Computed values

[r2SCAN+rVV10] Ir(111) with 8.8×10¹⁴ cm⁻² O adsorbed on the terrace, etch step *IrO2 + *O → IrO3(g) (the Ir is an adatom, and takes O from the terrace), 1.02 nm² surface cell (remark: not checked against measurements; a higher saddle may lie on the way; its electronic state is in doubt; the open-shell product is less sure): effective barrier including desorption, defined as the largest rise from any state to a later state = 2.61 eV